Simulation summary

formula	space group	system	functional	remark	surface energy γ [J m-2]
Ba6ZrS8	Fm-3m	(100) surface	r²SCAN+rVV10	-	0.45
VLiO3	P-1, #2	(100) surface plane	r²SCAN	-	0.32
GaFe8	R-3, #148	(01-12) surface plane	r²SCAN	-	2.39
Ni8YLi3	R3m, #160	(0001) surface plane	r²SCAN	-	1.55
MnAg18N6Se5O18	P1, #1	(111) surface plane	r²SCAN	-	0.49
GaSrSiH	P3m1, #156	(01-12) surface plane	r²SCAN	may be polar	0.93
fcc Rh	-	(110) surface plane	r²SCAN+rVV10	-	3.09
Y4ThPd15	P4/mmm	(001) surface	r²SCAN	-	1.58
Zn2Ta2O7	Fd-3m	(111) surface	r²SCAN	perhaps lowered by a distortion	0.76
GeSiS3	P2_1/c, #14	(100) surface plane	r²SCAN+rVV10	-	0.14
Nd3Se4	I-43d, #220	(332) surface plane	r²SCAN+rVV10	-	0.81
C14 ZrAl2	P63/mmc	(20-21) surface	r²SCAN	-	1.75